{"formula": "perovskite modification of SrTiO3", "case": "(110) film clamped to the lattice of SrVO3, space group Imm2", "xc": "DD-PBE0 on r2SCAN+rVV10 geometries", "remark": "not checked against measurements", "calculated band gap [eV]": 3.41}